DFT results

1. cubic ScRhNiZn (No. 216): PET-OMat-S (machine-learned potential) energy of formation -0.59 eV/atom